Computed values

| crystal | space group | case | functional | remark | result |
|---|---|---|---|---|---|
| AgCdInS3 | P21 | - | r²SCAN | - | enthalpy of formation -0.65 eV per atom |
| cation-first InP/Ga3InAs4 interface with Ga3InAs4 under +2.5% strain | - | - | PBE | positive if it keeps its carrier in the second material | VBM offset 0.408 eV; conduction band discontinuity 0.414 eV |
| Sn in Si(001) at −4% strain under Sb at Δμ = −0.35 eV | - | - | LDA | - | surface free energy 0.893 J m⁻²; mean surface stress -0.547 N/m; separation from the nearest phase boundary 0.44 eV; energy of segregation -0.324 eV |
| Li2Ca3Rh7 | R-3m | (01-12) facet | r²SCAN | - | work function 3.52 eV |
| SiS2 | Pmna | - | r²SCAN | - | net magnetization 0.00 μ_B/atom |
| C: diamond with 1 N, 2 Si and 1 H added, and 4 C removed, in charge state −1, structure 6617fa | - | - | PBEsol | - | energy change from the start 0.24 eV |
| GaN: the GaN(10−10) surface with 2 N and 4 H added, structure 67f3a2 | - | - | PBEsol | - | energy change from the start -6.32 eV |
| VOF3 | Cc | - | r²SCAN+rVV10 | - | bulk modulus of elasticity 33 GPa; G-modulus 20 GPa; modulus of elasticity 49 GPa |